First-principles data

formula, space group, case, functional, remark, ¹⁷O quadrupole coupling constant [MHz], spin density integrated over the atom's Voronoi cell [electrons]
alpha-alumina, -, "vacant Al site (Vac(Al)), charge +3, spin 2, about C1 symmetry, nucleus: O with 4 Al at 1.88 to 2.03 Å, 2.47 Å from the atom with the most spin", r2SCAN on HSE06 geometries, "a lower, rearranged state exists; the state is in doubt; the ground state is unsure", -1.48, 0.181
monoclinic hafnium oxide, P21/c, "substitutional As impurity at the Hf site (As(Hf)), charge -2, spin 1/2, about C1 symmetry, nucleus: O with 1 As at 1.86 Å and 2 Hf at 2.02 to 2.16 Å, 1.86 Å from the atom with the most spin", r2SCAN on HSE06 geometries, this charge is never the stable one, -3.76, 0.066